First-principles data

crystal  space group  system  theory  remark  result
Ca$_2$HgI$_4$  #166  point defect $\mathrm{V_{Hg}}$[0], supercell of 28 atoms  DSH  -  calculated maximum gap around the Fermi energy 4.880 eV; calculated occupied-unoccupied gap 4.880 eV
Sc$_4$Mo$_4$B$_3$C$_3$  #2  -  PET-OMAD-S (machine-learned potential)  -  Hill-averaged shear modulus G$_H$ 96.92 GPa; aggregate Young's modulus Y (VRH) 237.3 GPa; max. Γ phonon freq. (computed cell) 666.0 cm⁻¹; ΔH$_{mix}$ relative to Sc$_2$Mo$_2$C$_3$ (C2/m) and Sc$_2$Mo$_2$B$_3$ (C2/m) 10.13 meV/atom; ν (Hill average) 0.224; polycrystalline longitudinal sound velocity 6.932 km s⁻¹
In$_2$GeSTe$_2$ (11$\bar{2}$0) surface  #156  thickness t = 6.2 Å  DFT (PBEsol)  -  surface energy 0.30 J/m²
Zr2RuPd  P4/mmm  (110) surface, 6.8 Å film  WC  -  near-Fermi-level density of states (DOS, window half-width ≈ 0.2 eV) 0.725 states/eV per atom
Cd$_5$ZnTe$_6$  #23  point defect $\mathrm{Se_{Te}}$ (next to 3 Cd and 1 Zn), 1 of 12 replaced  vdW-DF  -  substitutional energy -0.35 eV
NaBaSr$_3$Ta$_3$O$_{12}$  #166  -  DFT (PBEsol)  -  effective mass of electrons 0.73 m₀
Au$_3$Ag$_5$In$_4$  #156  point defect $\mathrm{V_{In}}$[0] (site 3 of 4), 48-atom supercell, elemental reference states  vdW-DF3-opt1  doubtful: it includes the strain energy of another functional's geometry  defect formation enthalpy ΔH$_f$ 0.37 eV
K$_2$HSBr  #11  point defect $\mathrm{Ba_{K}}$ (7-fold site), 1 of 12 replaced  hybrid DFT (HSE06)  doubtful  net spin magnetic moment per cell 0.500 Bohr magnetons; maximum local spin moment 0.028 Bohr magnetons
Zr$_2$TiGeO$_8$  #65  point defect $\mathrm{S_{O}}$ (next to 1 Ge and 2 Zr), 1 of 32 replaced  r²SCAN+D3(BJ)  doubtful: it includes the strain energy of another functional's geometry  substitutional energy 4.63 eV
TiMo$_2$RuN$_4$  #164  -  DFT (PBEsol)  -  near-Fermi-level density of states (DOS, window half-width ≈ 0.4 eV) 0.609 states/eV per atom
CaRu2CP  Cmcm  (100) surface, 3.8 Å film  DFT (PBEsol)  -  surface energy 1.74 J/m²
ZnAl  #129  point defect $\mathrm{V_{Zn}}$[0], supercell of 32 atoms  DFT (r2SCAN)  doubtful  near-Fermi-level density of states (DOS, window half-width ≈ 0.4 eV) 0.338 states/eV per atom
MnCd$_7$As$_{16}$  #5  distant pair  DFT-LDA  -  calculated occupied-unoccupied gap 0.028 eV
Mn2AuS4  Fd-3m  Ag substituting for Au, 1 in 4  DFT (r2SCAN)  -  near-Fermi-level density of states (DOS, window half-width ≈ 0.4 eV) 0.517 states/eV per atom; spin polarization near the Fermi level 25.77 %; net spin magnetic moment per cell 26.42 Bohr magnetons; maximum local spin moment 3.349 Bohr magnetons
InGa$_5$S$_6$  #156  point defect $\mathrm{Pb_{In}}$, 1 of 4 replaced  r²SCAN+D3(BJ)  doubtful: the moment doesn't fit the electron count, so bands are partly filled on this k-mesh  net spin magnetic moment per cell 0.778 Bohr magnetons; maximum local spin moment 0.154 Bohr magnetons
Nb$_2$Ru  #69  -  DFT (PBEsol)  -  Hill-averaged shear modulus G$_H$ 64.57 GPa; aggregate Young's modulus Y (VRH) 177.3 GPa; ν (Hill average) 0.373; polycrystalline longitudinal sound velocity 5.698 km s⁻¹; speed of sound (shear waves, polycrystal) 2.565 km s⁻¹; elastic Debye temperature θ$_D$ 340.5 K